[r²SCAN with a full core hole] low-density amorphous InGaZnO4 (5.24 g/cm³), O atom (neighbours Ga at 2.00 Å (which has 5 O), Zn at 2.03 Å (5 O), Zn at 2.08 Å (4 O), In at 2.10 Å (4 O); 2.91 Å from the defect) at an O vacancy (charge +2; the missing O was bonded to 1 In, 1 Ga and 1 Zn; nearest metals In at 2.6 Å, Zn at 2.9 Å and Zn at 3.4 Å), 1 eV broadening, energies calibrated against the measured ZnO peak (remark: such values missed their lab check; a learned potential made the glass; includes a lasting rearrangement of the glass): oxygen K-edge photoabsorption onset (defined by σ reaching 0.25 Mb) = 530.94 eV, O K-edge absorption centroid position in the 528–548 eV window = 538.38 eV, energy of the 1st of 2 peaks in the oxygen K-edge X-ray absorption spectrum = 531.3 eV, E_peak (O K-edge XAS, 2nd of 2 peaks) = 534.8 eV
[LAK with a full core hole on r²SCAN geometries] amorphous multicomponent oxide with In, Ga and Zn cations in a mole ratio of 5:1:6, mean spectrum of 8 random O atoms, pristine structure from quench run 4, 1 eV line broadening, absolute energy scale set by the measured peak of ZnO (remark: such values missed their lab check; a learned potential made the glass): oxygen K-edge photoabsorption onset (defined by σ reaching 0.25 Mb) = 531.56 eV, O K-edge absorption centroid position in the 528–548 eV window = 538.40 eV, energy of the 1st of 2 peaks in the oxygen K-edge X-ray absorption spectrum = 533.4 eV, E_peak (O K-edge XAS, 2nd of 2 peaks) = 535.2 eV
[r²SCAN with a full core hole] In2O3 (amorphous), O atom (neighbours In at 2.06 Å (which has 4 O), In at 2.21 Å (4 O), In at 2.24 Å (5 O); 2.84 Å from the defect) at an O vacancy (charge 0; the missing O was bonded to 3 In; nearest metals In at 1.7 Å, In at 2.0 Å, In at 2.6 Å, In at 3.8 Å and In at 3.8 Å), 1 eV broadening, energies calibrated against the measured ZnO peak (remark: such values missed their lab check; a learned potential made the glass; it may ionize in a larger cell): oxygen K-edge photoabsorption onset (defined by σ reaching 0.25 Mb) = 530.33 eV, O K-edge absorption centroid position in the 528–548 eV window = 538.09 eV, energy of the 1st of 6 peaks in the oxygen K-edge X-ray absorption spectrum = 531.6 eV, E_peak (O K-edge XAS, 2nd of 6 peaks) = 535.3 eV, energy of the 3rd of 6 peaks in the O K-edge XAS spectrum = 536.9 eV, energy of the 4th of 6 peaks in the oxygen K-edge X-ray absorption spectrum = 539.7 eV